First-principles data

* Y₅Te (space group P4/mmm, no. 123), Te-site P, substituted fraction x = 1/4: DFT-LDA (remark: doubtful: it includes the strain energy of another functional's geometry) substitution energy 0.14 eV
* Hf2Mn3Fe (space group R-3m): DFT (r2SCAN) lattice constant a 4.985 Å, lattice constant c 12.02 Å
* Ta₄FeP (space group P4/mcc, no. 124), Ta-site W, substituted fraction x = 1/16: DFT (PBEsol) substitution energy 0.43 eV
* Sr₃Ti₂O₆ (space group I4/mmm, no. 139), O-site N (next to 1 Ti), 3.33% N doping: hybrid DFT (HSE06) density of states within about 0.4 eV of the Fermi level 0.137 states/eV per atom
* Sr₂MgGa₃Sn₄ (space group C222, no. 21): DFT (r2SCAN) density of states within about 0.4 eV of the Fermi level 0.339 states/eV per atom
* W2SSeTe2 (space group P3m1), As substituting for Se, 1 in 4: SOGGA11 (remark: doubtful: it includes the strain energy of another functional's geometry) substitution energy 1.49 eV
* Y2PtGa2 (space group C2/m): DFT (PBEsol) bulk modulus 95 GPa
* Mg₄In₂AsPN₈ (space group Pm, no. 6): SCAN0 (remark: doubtful: it includes the strain energy of another functional's geometry) energy of mixing from Mg2InPN4 and Mg2InAsN4 in the Pmn21 structure 4.600 meV/atom
* BaLa₅Sb₆ (space group C2/m, no. 12), La-site K (site 3 of 3), substituted fraction x = 1/15: SevenNet-0 (machine-learned potential) substitution energy 2.51 eV
* Sr2Au3Ag (space group Fmmm): DFT (PBEsol) volume 24.6 Å³ per atom
* Sb₃As₅Te₆ (space group Pm, no. 6): SCAN+rVV10 (remark: doubtful: it relaxed to a cell whose proportions differ from the given one's by over 8%) volume 27.3 Å³ per atom
* La2Cu3Ga6 (space group P-62m), (10-10) surface, 13.1 Å film: HISS (remark: doubtful: the cells may differ in a second way, such as a distortion that only some of them made, so their differences needn't come from the stated change) work function 3.54 eV